DFT results

orthorhombic Ge4Li4Pr3 (Immm, #71) by r2SCAN -> unscreened Drude plasma frequency ħω_p 2.69 eV, smallest principal Drude plasma energy ħω_p 2.20 eV, lowest-energy plasmon 13.93 eV, solar absorptance at zero transmittance 54 %, visible transmittance T_vis at a film thickness of 10 nm 30 %, width of the hyperbolic region 0.00 eV
VBO4 (I-4) by r2SCAN -> size of the B NMR quadrupolar coupling CQ 0.034 MHz, maximum boron nuclear quadrupole resonance (NQR) frequency 0.017 MHz, electric field gradient Vzz at O 6.83 ×10²¹ V/m², EFG asymmetry parameter η at the O site 0.23, size of the O NMR quadrupolar coupling CQ 4.23 MHz, maximum oxygen nuclear quadrupole resonance (NQR) frequency 1.25 MHz
orthorhombic O3SrTa (Pnma, #62) by r2SCAN -> average Bader volume of Sr 16.3 Å^3, average Bader volume of Ta 9.9 Å^3, average Bader volume of O 13.0 Å^3
rhombohedral F6HgSi (R-3, #148) by r2SCAN -> calculated Eg (direct) 4.03 eV, calculated band gap including spin-orbit coupling 3.67 eV
orthorhombic F4InLi (Pbcn, #60) by HSE06 -> calculated band gap 6.63 eV
Cs2NaMnF6 (I4/mmm) by r2SCAN+U -> me* (∥ ab) 4.2 mₑ
triclinic Ni7Pt4 (P-1, #2) by r2SCAN -> elastic tensor component C11 352 GPa, elastic tensor component C12 152 GPa, elastic tensor component C13 138 GPa, elastic tensor component C22 332 GPa, elastic tensor component C23 159 GPa, elastic tensor component C33 335 GPa
tetragonal CuGa4La5 (P4/mmm, #123) by r2SCAN -> enthalpy of formation -0.51 eV/atom
monoclinic Ag5Al6Zn (C2/m, #12) by r2SCAN -> calculated band gap 0.00 eV
rhombohedral B2CuF8Tl (R-3, #148) by r2SCAN -> enthalpy of formation -2.60 eV/atom
monoclinic F6Ge2Sr (C2/c, #15) by r2SCAN -> average Bader volume of Sr 17.1 Å^3, average Bader volume of Ge 21.0 Å^3, average Bader volume of F 16.3 Å^3
orthorhombic CuO5TiZr (P212121, #19) by r2SCAN+U -> electric field gradient Vzz at Cu -11.6 ×10²¹ V/m², EFG asymmetry parameter η at the Cu site 0.19, size of the Cu NMR quadrupolar coupling CQ 61.8 MHz, maximum copper nuclear quadrupole resonance (NQR) frequency 31.1 MHz, electric field gradient Vzz at Zr 5.73 ×10²¹ V/m², EFG asymmetry parameter η at the Zr site 0.32
tetragonal BaMg2O8V2 (I41/acd, #142) by r2SCAN -> size of the Mg NMR quadrupolar coupling CQ 3.47 MHz, maximum magnesium nuclear quadrupole resonance (NQR) frequency 0.977 MHz, electric field gradient Vzz at V 1.22 ×10²¹ V/m², EFG asymmetry parameter η at the V site 0.94, size of the V NMR quadrupolar coupling CQ 1.53 MHz, maximum vanadium nuclear quadrupole resonance (NQR) frequency 0.297 MHz
monoclinic AsLa6S3Se2 (C2/m, #12) by r2SCAN+rVV10 (remark: metallic, and in good metals electrons carry most of the heat) -> bulk-to-shear modulus ratio 1.89, longitudinal acoustic velocity 4.79 km/s, vt 2.67 km/s, average speed of sound 2.97 km/s, T_Debye 295 K, minimal lattice thermal conductivity (k_min) 0.63 W/m-K
NaH (Fm-3m) by r2SCAN -> bulk-to-shear modulus ratio 1.13, longitudinal acoustic velocity 6.07 km/s, vt 3.87 km/s, average speed of sound 4.25 km/s, T_Debye 528 K, minimal lattice thermal conductivity (k_min) 1.3 W/m-K
La3Cu2 (I4/mmm) by r2SCAN (remark: metallic, and in good metals electrons carry most of the heat) -> bulk-to-shear modulus ratio 2.02, longitudinal acoustic velocity 3.19 km/s, vt 1.74 km/s, average speed of sound 1.94 km/s, T_Debye 193 K, minimal lattice thermal conductivity (k_min) 0.41 W/m-K
monoclinic C8H8ClNO2 (P21, #4) by r2SCAN+rVV10 -> enthalpy of formation -0.28 eV/atom
YSc2Te4 (Cmcm) by r2SCAN+rVV10 -> net spin moment 0.03 μB/atom
CsLiFe2Cl8 (C2/m) by r2SCAN+U+rVV10 -> Fe–Cl nearest-neighbor distance 2.19 Å, Li–Cl nearest-neighbor distance 2.49 Å, Cs–Cl nearest-neighbor distance 3.45 Å
Y2RhGa (P21/m) by r2SCAN -> average Bader volume of Y 16.9 Å^3, average Bader volume of Rh 29.8 Å^3, average Bader volume of Ga 26.4 Å^3
trigonal Cl6InLiPb (P-31c, #163) by r2SCAN+rVV10 -> average QTAIM charge of Li 0.91 e, average QTAIM charge of Pb 1.38 e, average QTAIM charge of In 1.76 e, average QTAIM charge of Cl -0.68 e
Nb5GaSi2 (I4/mcm) by r2SCAN -> Si 3p PDOS per atom integrated over occupied states 2.8, barycentre of the filled part of the Si 3p band referenced to the Fermi energy -3.85 eV
orthorhombic Ca3La3Pd4 (Amm2, #38) by r2SCAN -> enthalpy of formation -0.66 eV/atom
rhombohedral IrTe6Ti3 (R-3, #148) by r2SCAN -> calculated band gap 0.00 eV
monoclinic LiRbTe3U (P21/m, #11) by r2SCAN+rVV10 -> enthalpy of formation -1.16 eV/atom
triclinic C18H20Li2O12 (P-1, #2) by r2SCAN+rVV10 -> shear modulus G 7.8 GPa, E-modulus 20.3 GPa, Poisson's ratio ν 0.30, theoretical density 1.60 g/cm³, bulk modulus of elasticity 13.2 GPa, A^U 11
orthorhombic FeLa2Si3 (Fmmm, #69) by r2SCAN -> average Bader volume of La 22.4 Å^3, average Bader volume of Fe 18.1 Å^3, average Bader volume of Si 22.6 Å^3
monoclinic C8H4Cu2IN5 (C2/c, #15) by r2SCAN+rVV10 -> electron band mass 10.00 mₑ
tetragonal P3Pt7ScY2 (I-4m2, #119) by HSE06 -> calculated band gap 0.00 eV
trigonal F6HfInRb (P-31c, #163) by HSE06 -> calculated band gap 3.27 eV
monoclinic FOV (C2, #5) by r2SCAN+U -> enthalpy of formation -2.84 eV/atom
monoclinic Ca2MnO6Sc (P21/c, #14) by r2SCAN+U -> electric field gradient Vzz at Ca -1.81 ×10²¹ V/m², EFG asymmetry parameter η at the Ca site 0.05, size of the Ca NMR quadrupolar coupling CQ 1.78 MHz, maximum calcium nuclear quadrupole resonance (NQR) frequency 0.382 MHz, electric field gradient Vzz at Mn -0.90 ×10²¹ V/m², EFG asymmetry parameter η at the Mn site 0.40